crystal, space group, method, result
Rb2LiYF6, Fm-3m, r²SCAN, high-frequency dielectric constant 2.17; lowest zone-centre optical mode frequency 76 cm⁻¹; maximum phonon frequency ω_max at Γ (with NAC) 487 cm⁻¹; average polar-mode frequency ⟨ω⟩ 141 cm⁻¹
Ca₃Co(CN)₃, P6₃/m, r²SCAN, high-frequency dielectric constant 5.79; lowest zone-centre optical mode frequency 58 cm⁻¹; maximum phonon frequency ω_max at Γ (with NAC) 1799 cm⁻¹